With r²SCAN, we obtain for the (010) surface of Na3Au2Sn [Fmm2] a surface energy of 0.34 J/m².

With r²SCAN+rVV10, we obtain for CoLa2CaO6 [P21/c] a formation energy of -2.88 eV per atom.